## α-cristobalite SiO2(101) with 2.4 OSiMe3 and 2.4 OH per nm², C atom (in C5H2F6O2; bonded to 3 F and C; one of 2 alike) of reacted hexafluoroacetylacetone (enol) (turned into C6H5F6O2 (with CH3 from the slab, on Si)), coverage 0.61 per nm²
PBEsol ΔSCF on r2SCAN+rVV10 geometries results
remark: not checked against measurements; one of several forms of this termination; other products may be lower
core-level C 1s binding-energy shift (relative to C bonded to 3 F and C in gaseous Hhfac, 1.32, 1.34, 1.35 and 1.54 Å from its heavy neighbours): -1.55 eV